Computed values

r2SCAN+U+rVV10 gives Pb2NiF6 (P-3) a theoretical density of 8.19 g/cm^3 and a decomposition energy (negative if stable) of 24 meV/atom.

r2SCAN meta-GGA predicts that Sc5MgAl4 (P4/mmm) has a theoretical density of 2.98 g/cm^3, a decomposition energy (negative if stable) of 20 meV/atom, an E_coh per atom of 4.01 eV/atom and a DOS at EF of 0.48 per eV per atom.

r2SCAN meta-GGA predicts that CsNdZnTe3 (Cmcm) has a theoretical density of 5.20 g/cm^3 and a decomposition energy (negative if stable) of -10 meV/atom. Experimentally, CsNdZnTe3 (Cmcm) has a density of 5.45 g/cm³ (orthorhombic, 153 K, calculated from X-ray cell).

r2SCAN meta-GGA gives NaPd4 (I4/m) a theoretical density of 9.61 g/cm^3, a decomposition energy (negative if stable) of 100 meV/atom, an E_coh per atom of 3.50 eV/atom and a DOS at EF of 0.85 per eV per atom.

r2SCAN meta-GGA predicts that NbMo3B5 (Cmcm) has a theoretical density of 8.08 g/cm^3, a decomposition energy (negative if stable) of 7 meV/atom, an E_coh per atom of 6.63 eV/atom and a DOS at EF of 0.30 per eV per atom.

HSEsol gives Cs16Ag7Bi8InBr48 (I4) a theoretical density of 4.96 g/cm^3 and a decomposition energy (negative if stable) of 21 meV/atom.

r2SCAN meta-GGA predicts that Bi2PtO4 (P4/ncc) has a theoretical density of 9.95 g/cm^3, a decomposition energy (negative if stable) of 27 meV/atom, an E_coh per atom of 4.14 eV/atom and a DOS at EF of 0.15 per eV per atom.

r2SCAN meta-GGA gives Ta3Ru8Sn5 (Cmmm) a theoretical density of 12.55 g/cm^3, a decomposition energy (negative if stable) of 27 meV/atom, an E_coh per atom of 5.92 eV/atom and a DOS at EF of 0.33 per eV per atom.

r2SCAN meta-GGA predicts that ZnTeO4 (P4/m) has a theoretical density of 5.08 g/cm^3 and an E_coh per atom of 3.69 eV/atom.

r2SCAN+rVV10 gives chalcostibite-type copper antimony diselenide a theoretical density of 6.05 g/cm^3, a decomposition energy (negative if stable) of -10 meV/atom and an E_coh per atom of 3.32 eV/atom.

r2SCAN+U+rVV10 gives LiTiV2F15 (P21) a theoretical density of 3.27 g/cm^3 and a decomposition energy (negative if stable) of 27 meV/atom.

r2SCAN meta-GGA gives VNi5 (P2/m) a theoretical density of 8.81 g/cm^3, a decomposition energy (negative if stable) of 103 meV/atom, an E_coh per atom of 4.70 eV/atom and a DOS at EF of 1.29 per eV per atom.

r2SCAN meta-GGA predicts that TiNi4Ga3 (R-3m) has a theoretical density of 8.36 g/cm^3, a decomposition energy (negative if stable) of 39 meV/atom, an E_coh per atom of 4.42 eV/atom and a DOS at EF of 0.57 per eV per atom.

r2SCAN meta-GGA gives Ta4BC3 (Pm-3m) a theoretical density of 14.14 g/cm^3, a decomposition energy (negative if stable) of 29 meV/atom, an E_coh per atom of 8.32 eV/atom and a DOS at EF of 0.28 per eV per atom.

r2SCAN meta-GGA predicts that zinc nitride (R-3m) has a theoretical density of 5.75 g/cm^3, a decomposition energy (negative if stable) of 43 meV/atom and an E_coh per atom of 2.78 eV/atom. As measured, Zn3N2 (cubic D5_3 type, Ia-3) has a density of 6.22 g/cm³.

r2SCAN meta-GGA predicts that Sc14Hf15N30 (P-3m1) has a theoretical density of 8.99 g/cm^3, a decomposition energy (negative if stable) of 35 meV/atom, an E_coh per atom of 7.07 eV/atom and a DOS at EF of 0.19 per eV per atom.

r2SCAN meta-GGA gives BeHfO3 (Pnma) a theoretical density of 9.02 g/cm^3, a decomposition energy (negative if stable) of 262 meV/atom and an E_coh per atom of 6.95 eV/atom.

r2SCAN meta-GGA predicts that Ta6In3C4 (P-3m1) has a theoretical density of 12.57 g/cm^3, a decomposition energy (negative if stable) of 13 meV/atom, an E_coh per atom of 7.10 eV/atom and a DOS at EF of 0.23 per eV per atom.

r2SCAN meta-GGA gives Ni5Be4Zn (R-3m) a theoretical density of 7.02 g/cm^3, a decomposition energy (negative if stable) of 56 meV/atom, an E_coh per atom of 4.36 eV/atom and a DOS at EF of 0.45 per eV per atom.

r2SCAN meta-GGA gives HgW2SeS3 (P2/m) a theoretical density of 8.43 g/cm^3, a decomposition energy (negative if stable) of 15 meV/atom and an E_coh per atom of 4.67 eV/atom.

r2SCAN+rVV10 gives KSc12S16 (R-3m) a theoretical density of 2.82 g/cm^3, an E_coh per atom of 5.61 eV/atom and a DOS at EF of 0.262 per eV per atom.

r2SCAN meta-GGA predicts that SrTaN2 (R-3m) has a theoretical density of 9.35 g/cm^3, a decomposition energy (negative if stable) of 144 meV/atom, an E_coh per atom of 6.05 eV/atom and a DOS at EF of 0.34 per eV per atom.

r2SCAN meta-GGA predicts that Zr25Pd3Ge12 (P63/mcm) has a theoretical density of 7.23 g/cm^3, a decomposition energy (negative if stable) of 47 meV/atom, an E_coh per atom of 5.80 eV/atom and a DOS at EF of 0.73 per eV per atom.

r2SCAN meta-GGA gives Ba2Sr2NiFeMo2O12 (Pmmm) a theoretical density of 6.22 g/cm^3, a decomposition energy (negative if stable) of 25 meV/atom, an E_coh per atom of 5.66 eV/atom and a DOS at EF of 0.18 per eV per atom.